First-principles data

* TiNiSi-type MnCoGe: r²SCAN mean Bader charge (Mn) 0.75 e, mean Bader charge (Co) -0.36 e, mean Bader charge (Ge) -0.39 e
* cubic CaYPt₄ in F-43m: r²SCAN shear modulus 67.9 GPa, Young's modulus 179 GPa, Poisson ratio 0.32, density 13.5 g/cm³, hydrostatic bulk modulus 164 GPa, universal anisotropy index 0.30
* YIrCu in Imma: r²SCAN mean Bader charge (Y) 1.62 e, mean Bader charge (Ir) -1.39 e, mean Bader charge (Cu) -0.23 e
* tetragonal Rh₃Ir in I4/mmm: r²SCAN shear modulus 183 GPa, Young's modulus 458 GPa, Poisson ratio 0.25, density 15 g/cm³, hydrostatic bulk modulus 308 GPa, universal anisotropy index 0.27
* tetragonal La₂AgAu₄Ge₃ in P-4m2: r²SCAN states at the Fermi level per eV per atom of its element (La 5d) 0.92, states at the Fermi level per eV per atom of its element (La 4f) 0.13, states at the Fermi level per eV per atom of its element (Ag 4d) 0.057, states at the Fermi level per eV per atom of its element (Au 5d) 0.11, states at the Fermi level per eV per atom of its element (Ge 4s) 0.039, states at the Fermi level per eV per atom of its element (Ge 4p) 0.38
* orthorhombic AgInBi in Immm: r²SCAN+rVV10 unscreened plasma energy of free electrons 6.79 eV, least unscreened plasma energy over polarisations 5.85 eV, lowest plasmon 10.79 eV, plasmonic quality −ε1/ε2 at 633 nm 0.91, sunlight absorbed by an opaque piece 23 %, daylight through a 10 nm film 16 %
* rhombohedral Na₄Np₃VS₈ in R-3m, 237Np Mössbauer spectrum: r²SCAN isomer shift against NpAl2 (Np) 11 mm/s
* monoclinic KPuO(AsO₄) in C2/c: r²SCAN+U field gradient Vzz (K) -2.69 ×10²¹ V/m², field gradient's asymmetry (K) 0.74, quadrupole coupling size (K) 3.93 MHz, highest NQR line (K) 2.14 MHz, field gradient Vzz (As) -1.08 ×10²¹ V/m², field gradient's asymmetry (As) 0.53
* triclinic Tl₃WI₂Cl₆ in P-1: r²SCAN+U+rVV10 net moment 0.08 μB per atom
* tetragonal Ca₂Ni₃AgSb₄ in P-4m2, 121Sb Mössbauer spectrum: r²SCAN mean isomer shift against InSb 0.79 mm/s
* La2ScPt4Si3 in P-4m2: r²SCAN states at Fermi level with spin-orbit coupling 0.65 per eV per atom, cohesive energy with spin-orbit coupling 5.80 eV/atom
* tetragonal La₂MgBi in P4/mmm: r²SCAN+rVV10 log moment slope with log volume 0.40, hydrostatic bulk modulus 45.4 GPa
* monoclinic Ba(IO₃)₂ in C2/c: r²SCAN bulk over shear modulus 1.55, longitudinal sound speed 3.16 km/s, transverse sound speed 1.86 km/s, mean sound speed 2.06 km/s, Debye temperature 231 K, minimum lattice thermal conductivity 0.54 W/(m K)
* trigonal Sc₄Pt₂Ag₃ in P-3m1: r²SCAN volume 18.9 Å³ per atom
* monoclinic NaTlMnBr₄ in P2₁/m: r²SCAN+U+rVV10 field gradient Vzz (Mn) 1.56 ×10²¹ V/m², field gradient's asymmetry (Mn) 0.71, quadrupole coupling size (Mn) 12.5 MHz, highest NQR line (Mn) 3.47 MHz
* monoclinic NaTiNbSe₄ in Cm: r²SCAN volume 23.6 Å³ per atom
* tetragonal CrAu₃ in I4/mmm: r²SCAN plasma frequency 4.16 eV, rms Fermi velocity 7.79 ×10⁵ m/s, resistivity times mean free path 23.3 ×10⁻¹⁶ Ω m², lowest plasma frequency 3.12 eV, highest plasma frequency 4.60 eV, resistivity times mean free path along best axis 19.0 ×10⁻¹⁶ Ω m²
* orthorhombic LaY₄ in Cmmm: r²SCAN net moment 0.00 μB per atom
* Ag5I4Cl in R3m: r²SCAN+rVV10 mean Bader charge (Ag) 0.38 e, mean Bader charge (I) -0.33 e, mean Bader charge (Cl) -0.60 e
* CaAg6Ge2 in P4/mmm: r²SCAN nearest neighbours (Ge–Ge) 2.41 Å, nearest neighbours (Ag–Ge) 2.63 Å, nearest neighbours (Ag–Ag) 2.89 Å, nearest neighbours (Ca–Ge) 3.27 Å
* Bi3(O2)(PO4)3 in C2: r²SCAN other spins edge below the valence band top 0.16 eV, other spins edge above the conduction band bottom 1.79 eV
* DyZnIn in P63/mmc: r²SCAN plasma frequency 3.79 eV, rms Fermi velocity 4.47 ×10⁵ m/s, resistivity times mean free path 18.5 ×10⁻¹⁶ Ω m², lowest plasma frequency 2.73 eV, highest plasma frequency 4.22 eV, resistivity times mean free path along best axis 16.1 ×10⁻¹⁶ Ω m²
* orthorhombic ZrNiRhPt in Pmmm: r²SCAN absorption of a small sphere in water (400 to 700 nm) 6.9 μm²/μm³, absorption of a small sphere in water (700 to 1350 nm) 3.2 μm²/μm³
* tetragonal CaPdPtGe₂ in I-4m2: r²SCAN energy of formation -0.77 eV per atom